Crystal & Case & Method & Theoretical band gap [eV] \\
\hline
Mo & thin film exposing the (001) face, ~8 Å thick, outermost Mo replaced by W & HSE12s & 0.0 \\